B2 TiCu (space group Pm-3m) by DFT-PBEsol => aggregate Young's modulus Y (VRH) 57.92 GPa, VRH Poisson's ratio 0.439; vs measured: TiCu (amorphous): Poisson's ratio 0.36 (293 K); TiCu (amorphous): Young's modulus 100 GPa
Fe2NiPt (space group Pmmm, No. 47), at the lattice parameters of Ru2PtNi by DFT-r2SCAN => net magnetization 1.78 μB per atom